Calculated properties

compound & space group & case & functional & result & expt. \\
\hline
YSeF & P4/nmm & - & B3LYP & computed smallest direct gap 2.869 eV & - \\
MoNb3CN2 & Imm2, No. 44 & - & PET-MAD-S 1.6 (machine-learned potential) & shear modulus (Hill average) 107.8 GPa; Young's modulus (Hill average) 282.2 GPa; Poisson's ratio (Hill average) 0.309; longitudinal speed of sound in a polycrystal 6.860 km/s; transverse speed of sound in a polycrystal 3.609 km/s; elastic Debye temperature 526.5 K & - \\
NbPt & P2/m & on the lattice of NbCu & r²SCAN & computed band gap 0.0 eV & unstrained NbPt (phase not stated): band gap 0 eV (a metal, no gap) \\
ordered Ge$_{0.1}$Si$_{0.9}$ & R3m & - & HSE06 & energy of formation 0.0 eV/atom & - \\
LaGaOTe$_2$ & Pca2$_1$ & - & r2SCAN+D3(BJ)-ATM & hole mass (harmonic mean over directions) 0.572 m_e & - \\
TiNbCu$_4$Al$_2$ & Pmm2 & - & SevenNet-l3i5 (machine-learned potential) & volume 14 Å³/atom & - \\
ScGaO3 & R32 & - & r2SCAN+D3(BJ)-ATM & mean electron mass 0.51 m_e & - \\
LiNbO3-type ZnSnO3 & R3c & +0.75% uniaxial strain along [0001] & r²SCAN & energy relative to the unstrained cell 0.409 meV/atom; uniaxial stress, positive in tension 1.550 GPa & - \\
MoPt$_2$ & Immm & -0.8% biaxial strain in the (100) plane & r²SCAN & longest distance from Mo to its first shell of neighbours 2.778 Å; strain normal to the (100) plane 0.642 % & - \\
BaSrAuZn & R3m & - & GGA-PBEsol & density of states within about 0.2 eV of the Fermi level 0.845 states/eV per atom; mean Fermi velocity 3.729 10⁵ m/s; shear modulus (Hill average) 7.66 GPa; Young's modulus (Hill average) 20.38 GPa; elastic constant C11 46.41 GPa; elastic constant C12 28.59 GPa & - \\
YNaS$_2$ & P2/m & - & r²SCAN & mean electronic relative permittivity 4.519; long-wavelength refractive index (mean over directions) 2.126 & - \\
Mg4ZnS4Te & I-4 & - & SevenNet-l3i5 (machine-learned potential) & bulk modulus 51 GPa & - \\